compound, symmetry, experimental value, method, density [g/cm³], energy above competing phases [meV/atom], cohesive energy [eV/atom]
NaHS, P21/m, NaHS (R-3m): density = 1.79 g/cm³ (298 K), r²SCAN+rVV10, 1.87, -96, 3.00
LaMgSn, Pnma, -, r2SCAN, 5.50, 7, 3.67